Simulation summary

amorphous InGaO_x (In/Ga = 1/2), O atom (neighbours Ga at 2.11 Å (which has 5 O), In at 2.18 Å (6 O), In at 2.18 Å (6 O), In at 2.31 Å (5 O)), non-defective cell, melt-quench realization 2, spectrum broadened by 1 eV, photon energies calibrated using the experimental ZnO peak / r²SCAN with half a core hole (remark: not checked against measurements; a learned potential made the glass) / oxygen K-edge photoabsorption cross section at peak 1 of 3 0.92 Mb / σ_peak (O K-edge, 2nd of 3 peaks) 0.94 Mb / O K-edge XANES intensity at the top of peak 3 of 3 (as a cross section) 1.01 Mb
amorphous multicomponent oxide with In, Ga and Zn cations in a mole ratio of 3:2:1, mean spectrum of 8 random O atoms, non-defective cell, melt-quench realization 8, spectrum broadened by 1 eV, photon energies calibrated using the experimental ZnO peak / r²SCAN with a full core hole (remark: not checked against measurements; a learned potential made the glass) / oxygen K-edge photoabsorption cross section at peak 1 of 2 0.94 Mb / σ_peak (O K-edge, 2nd of 2 peaks) 0.86 Mb
amorphous multicomponent oxide with In, Ga and Zn cations in a mole ratio of 2:3:1, O atom (of a hydroxyl; neighbours In at 2.23 Å (which has 6 O), In at 2.26 Å (5 O), In at 2.40 Å (6 O); H at 0.984 Å; 0.98 Å from the defect) at interstitial H (charge +1; as a hydroxyl; nearest metals Ga at 2.5 Å, In at 2.6 Å, In at 2.6 Å, In at 2.8 Å and Zn at 3.2 Å), broadened by 1 eV, energy scale aligned to the experimental peak of ZnO / LAK with a full core hole on r²SCAN geometries (remark: not checked against measurements; a learned potential made the glass; includes a lasting rearrangement of the glass) / oxygen K-edge photoabsorption cross section at peak 1 of 3 1.05 Mb / σ_peak (O K-edge, 2nd of 3 peaks) 1.31 Mb / O K-edge XANES intensity at the top of peak 3 of 3 (as a cross section) 1.26 Mb
a-InGaZnO4 at a low density of 4.75 g/cm³, O atom (neighbours Ga at 1.88 Å (which has 4 O), Ga at 1.91 Å (4 O), In at 2.29 Å (5 O); 2.28 Å from the defect) at an O vacancy (charge +2; the missing O was bonded to 2 In and 1 Ga; nearest metals In at 1.9 Å, In at 2.5 Å, Ga at 2.7 Å, Ga at 3.4 Å and In at 3.8 Å), broadened by 1 eV, energy scale aligned to the experimental peak of ZnO / r²SCAN with half a core hole (remark: not checked against measurements; a learned potential made the glass) / oxygen K-edge photoabsorption cross section at peak 1 of 2 1.20 Mb / σ_peak (O K-edge, 2nd of 2 peaks) 0.94 Mb
amorphous In-Ga-Zn oxide (In:Ga:Zn = 2:1:3), mean spectrum of 8 random O atoms, defect-free, quenched sample 5, 1 eV broadening, energy scale calibrated to ZnO's measured peak / LAK with a full core hole on r²SCAN geometries (remark: not checked against measurements; a learned potential made the glass) / O K-edge peak absorption cross section (single peak) 0.98 Mb
amorphous GaZnO_x (Ga/Zn = 1/1), O atom (neighbours Ga at 1.83 Å (which has 4 O), Zn at 1.94 Å (4 O), Zn at 2.02 Å (4 O); 3.4 Å from the defect) at an O vacancy (charge 0; the missing O was bonded to 1 Ga and 3 Zn; nearest metals Ga at 1.6 Å, Zn at 1.8 Å, Zn at 2.5 Å, Zn at 2.7 Å and Ga at 3.6 Å), broadened by 1 eV, energy scale aligned to the experimental peak of ZnO / r²SCAN with a full core hole (remark: not checked against measurements; a learned potential made the glass) / oxygen K-edge photoabsorption cross section at peak 1 of 3 0.92 Mb / σ_peak (O K-edge, 2nd of 3 peaks) 0.89 Mb / O K-edge XANES intensity at the top of peak 3 of 3 (as a cross section) 0.64 Mb
amorphous In-Ga-Zn oxide (In:Ga:Zn = 1:1:4), O atom (neighbours Zn at 1.92 Å (which has 4 O), Zn at 1.97 Å (4 O), Zn at 2.03 Å (3 O), Zn at 2.04 Å (4 O); 3.44 Å from the defect) at an O vacancy (charge 0; the missing O was bonded to 4 Zn; nearest metals Zn at 1.6 Å, Zn at 1.9 Å, Zn at 1.9 Å, Zn at 3.0 Å and In at 3.6 Å), 1 eV broadening, energy scale calibrated to ZnO's measured peak / r²SCAN with half a core hole (remark: not checked against measurements; a learned potential made the glass) / O K-edge peak absorption cross section (single peak) 1.28 Mb
amorphous InZnO_x (In/Zn = 1/2), O atom (neighbours Zn at 1.93 Å (which has 4 O), Zn at 1.98 Å (4 O), Zn at 2.05 Å (4 O), In at 2.23 Å (6 O)), non-defective cell, melt-quench realization 4, spectrum broadened by 1 eV, photon energies calibrated using the experimental ZnO peak / LAK with a full core hole on r²SCAN geometries (remark: not checked against measurements; a learned potential made the glass) / oxygen K-edge photoabsorption cross section at peak 1 of 2 1.07 Mb / σ_peak (O K-edge, 2nd of 2 peaks) 0.49 Mb
amorphous multicomponent oxide with In, Ga and Zn cations in a mole ratio of 3:1:2, O atom (neighbours Ga at 1.88 Å (which has 5 O), Zn at 2.07 Å (5 O), In at 2.08 Å (5 O), Zn at 2.27 Å (5 O); 3.16 Å from the defect) at an O vacancy (charge +2; the missing O was bonded to 3 In; nearest metals In at 2.5 Å, In at 2.6 Å, In at 3.0 Å, Zn at 3.2 Å and Zn at 3.4 Å), broadened by 1 eV, energy scale aligned to the experimental peak of ZnO / LAK with a full core hole on r²SCAN geometries (remark: not checked against measurements; a learned potential made the glass) / oxygen K-edge photoabsorption cross section at peak 1 of 3 1.14 Mb / σ_peak (O K-edge, 2nd of 3 peaks) 0.66 Mb / O K-edge XANES intensity at the top of peak 3 of 3 (as a cross section) 0.49 Mb
amorphous multicomponent oxide with In, Ga and Zn cations in a mole ratio of 1:4:1, O atom (neighbours Ga at 1.80 Å (which has 4 O), Ga at 2.04 Å (5 O), In at 2.14 Å (6 O)), non-defective cell, melt-quench realization 1, spectrum broadened by 1 eV, photon energies calibrated using the experimental ZnO peak / LAK with a full core hole on r²SCAN geometries (remark: not checked against measurements; a learned potential made the glass) / oxygen K-edge photoabsorption cross section at peak 1 of 5 1.10 Mb / σ_peak (O K-edge, 2nd of 5 peaks) 0.68 Mb / O K-edge XANES intensity at the top of peak 3 of 5 (as a cross section) 0.58 Mb / O K-edge XAS peak cross-section (peak 4 of 5) 0.49 Mb / O K-edge XAS peak cross-section (peak 5 of 5) 0.40 Mb
amorphous InGaO_x (In/Ga = 3/1), O atom (neighbours Ga at 1.90 Å (which has 6 O), In at 2.15 Å (5 O), In at 2.29 Å (6 O)), non-defective cell, melt-quench realization 6, spectrum broadened by 1 eV, photon energies calibrated using the experimental ZnO peak / LAK with a full core hole on r²SCAN geometries (remark: not checked against measurements; a learned potential made the glass) / oxygen K-edge photoabsorption cross section at peak 1 of 4 0.70 Mb / σ_peak (O K-edge, 2nd of 4 peaks) 0.76 Mb / O K-edge XANES intensity at the top of peak 3 of 4 (as a cross section) 0.81 Mb / O K-edge XAS peak cross-section (peak 4 of 4) 0.47 Mb
amorphous multicomponent oxide with In, Ga and Zn cations in a mole ratio of 1:2:1, mean spectrum of 8 random O atoms, non-defective cell, melt-quench realization 8, spectrum broadened by 1 eV, photon energies calibrated using the experimental ZnO peak / LAK with a full core hole on r²SCAN geometries (remark: not checked against measurements; a learned potential made the glass) / O K-edge peak absorption cross section (single peak) 1.01 Mb